Simulation summary

We ran r2SCAN on La2Ag3Ga (Imm2, No. 44) and found that its field gradient Vzz (Ga) is 8.78 ×10²¹ V/m², its field gradient's asymmetry (Ga) is 0.50, its quadrupole coupling size (Ga) is 36.3 MHz and its highest NQR line (Ga) is 18.9 MHz.
We ran r2SCAN on Nd3NiAlS7 (P63, No. 173) and found that its field gradient Vzz (Ni) is 1.08 ×10²¹ V/m², its field gradient's asymmetry (Ni) is 0.00, its quadrupole coupling size (Ni) is 4.22 MHz, its highest NQR line (Ni) is 2.11 MHz, its field gradient Vzz (Al) is -0.183 ×10²¹ V/m² and its field gradient's asymmetry (Al) is 0.00.
We ran r2SCAN+rVV10 on RbCe2S6 (Immm, No. 71) and found that its field gradient Vzz (Rb) is -1.37 ×10²¹ V/m², its field gradient's asymmetry (Rb) is 0.01, its quadrupole coupling size (Rb) is 4.44 MHz and its highest NQR line (Rb) is 2.22 MHz.
We ran r2SCAN+rVV10 on Sr3CaPo4 (Cmmm, No. 65) and found that its field gradient Vzz (Ca) is 0.076 ×10²¹ V/m², its field gradient's asymmetry (Ca) is 0.64, its quadrupole coupling size (Ca) is 0.075 MHz and its highest NQR line (Ca) is 0.015 MHz.
We ran r2SCAN on RhRuF6 (P312, No. 149) and found that its field gradient Vzz (F) is 16.6 ×10²¹ V/m² and its field gradient's asymmetry (F) is 0.46.
We ran r2SCAN on lutetium metaphosphate (LuP3O9) (Cc, No. 9) and found that its field gradient Vzz (Lu) is -6.73 ×10²¹ V/m², its field gradient's asymmetry (Lu) is 0.52, its quadrupole coupling size (Lu) is 568 MHz and its highest NQR line (Lu) is 118 MHz.
We ran r2SCAN on RhPt5In2 (Pbam, No. 55) and found that its field gradient Vzz (Rh) is -2.46 ×10²¹ V/m², its field gradient's asymmetry (Rh) is 0.16, its field gradient Vzz (In) is 0.57 ×10²¹ V/m², its field gradient's asymmetry (In) is 0.30, its quadrupole coupling size (In) is 10.6 MHz and its highest NQR line (In) is 1.75 MHz.
We ran r2SCAN on La2Cu2Au3 (Cmcm, No. 63) and found that its field gradient Vzz (Cu) is 0.58 ×10²¹ V/m², its field gradient's asymmetry (Cu) is 0.81, its quadrupole coupling size (Cu) is 3.08 MHz and its highest NQR line (Cu) is 1.70 MHz.
When CsTlFe2I8 (P-3, No. 147) is calculated with r2SCAN+U+rVV10, the field gradient Vzz (Cs) is 0.39 ×10²¹ V/m², the field gradient's asymmetry (Cs) is 0.40, the quadrupole coupling size (Cs) is 0.032 MHz, the highest NQR line (Cs) is 0.007 MHz, the field gradient Vzz (Tl) is -3.78 ×10²¹ V/m² and the field gradient's asymmetry (Tl) is 0.05.
When LaPdGa3 (I4mm, No. 107) is calculated with r2SCAN, the field gradient Vzz (La) is 6.85 ×10²¹ V/m², the field gradient's asymmetry (La) is 0.00, the quadrupole coupling size (La) is 34.1 MHz, the highest NQR line (La) is 7.31 MHz, the field gradient Vzz (Pd) is -0.98 ×10²¹ V/m² and the field gradient's asymmetry (Pd) is 0.00.
When Ti2CuAs3 (P-4m2, No. 115) is calculated with r2SCAN, the field gradient Vzz (Ti) is 1.54 ×10²¹ V/m², the field gradient's asymmetry (Ti) is 0.69, the quadrupole coupling size (Ti) is 9.18 MHz, the highest NQR line (Ti) is 1.87 MHz, the field gradient Vzz (Cu) is 3.67 ×10²¹ V/m² and the field gradient's asymmetry (Cu) is 0.00.
We ran r2SCAN on ZrTi2C3 (P-3m1, No. 164) and found that its field gradient Vzz (Zr) is 0.46 ×10²¹ V/m², its field gradient's asymmetry (Zr) is 0.00, its quadrupole coupling size (Zr) is 1.94 MHz, its highest NQR line (Zr) is 0.583 MHz, its field gradient Vzz (Ti) is -0.14 ×10²¹ V/m² and its field gradient's asymmetry (Ti) is 0.00.